[hybrid DFT (HSE06)] Cu1 Ge1 Hg1 Na1 S4 (#5): mixing enthalpy with respect to I-42m Na2HgGeS4 and I-42m Cu2HgGeS4 = 19.12 meV atom⁻¹
[hybrid DFT (HSE06)] Cu1 Ge2 Hg2 Na3 S8 (#5): mixing enthalpy with respect to I-42m Na2HgGeS4 and I-42m Cu2HgGeS4 = 23.34 meV atom⁻¹